O solutes at the symmetric Σ11 (113)[1-10] tilt boundary in fcc Al, 1.08 at/nm² of solute
functional: DFT (r2SCAN)
remark: this method missed its lab check
segregation energy at the most favorable segregation site, referenced to the lowest-energy bulk Al site (negative means segregation is favorable): -0.11 eV